Simulation summary

| Formula | Space group | Case | Method | Ionisation energy [eV] |
|---|---|---|---|---|
| SrMgO2(001) surface | No. 62 | O termination above SrMg, from the bulk band edges | r2SCAN meta-GGA | 6.17 |
| KBaPO4(001) surface | No. 62 | Ba termination above 2 O, from the bulk band edges | r2SCAN meta-GGA | 4.68 |
| CuFeCr4S8 | F-43m | (110) surface, ending in half a plane of Cr2S4 over CuFeCr2S4, from the bulk band edges | r2SCAN meta-GGA | 5.65 |
| Cu4Mo5O17(1-10) surface | No. 2 | O termination above Cu, O and 2 O, from the bulk band edges | r2SCAN meta-GGA | 5.77 |
| Ba3P3N7(010) surface | No. 13 | 2 Ba termination above N, from the bulk band edges | HSE06 hybrid DFT | 2.50 |
| KSn(C2O4)F(111) surface | No. 14 | Sn termination above a half layer of O, O, F and K, from the bulk band edges | HSE06 hybrid DFT | 6.18 |
| Cu3PSe4(110) surface | No. 121 | Se termination above 2 Cu, from the bulk band edges | HSE06 hybrid DFT | 6.06 |
| La11Y5O24 | C2 | (011) surface, ending in 3 O over 3 O and 6 O, from the bulk band edges | HSE06 hybrid DFT | 5.99 |
| Rb2ZnH4 | Pnma | (100) surface, ending in Rb over H, from the bulk band edges | r2SCAN meta-GGA | 4.42 |
| EuBi2O4I(001) surface | No. 123 | a half layer of I termination above Bi, from the bulk band edges | HSE06 hybrid DFT | 7.17 |
| KLaFe(CN)6(10-12) surface | No. 163 | N termination above N (out of C2N), 2 C (out of C2N) and N, from the bulk band edges | r2SCAN meta-GGA | 5.93 |
| AlCrSe3(010) surface | No. 36 | Se termination above Se and Al, from the bulk band edges | r2SCAN+rVV10 | 6.02 |
| BaZn2Si2O7(111) surface | No. 63 | Ba termination above 2 O, from the bulk band edges | HSE06 hybrid DFT | 6.61 |
| Ba2P2O7(001) surface | No. 62 | Ba termination above 2 O, from the bulk band edges | HSE06 hybrid DFT | 6.52 |
| AuRuF6(11-20) surface | No. 148 | F termination above F, from the bulk band edges | r2SCAN meta-GGA | 7.26 |
| Cu2Al2SeS3(110) surface | No. 5 | Cu termination above S and Cu, from the bulk band edges | r2SCAN meta-GGA | 5.34 |